PBEsol on HSE06 geometries gives a complex of In on a lattice site and C at an interstitial site in diamond cubic Si (Fd3̄m, No. 227) (charge 0, spin 1/2, about Cs symmetry, nucleus: Si with 1 C at 1.80 Å, 3 Si at 2.33 to 2.48 Å and 1 In at 3.02 Å, 1.8 Å from the atom with the most spin) (remark: sensitive to the k-mesh; rough, as it's sensitive to the k-mesh; the isotropic part lacks core polarization) a ²⁹Si isotropic hyperfine coupling constant of 8.50 MHz and an axial spin-dipolar term b of the ²⁹Si A-tensor (A∥ = a_iso + 2b) of -0.31 MHz.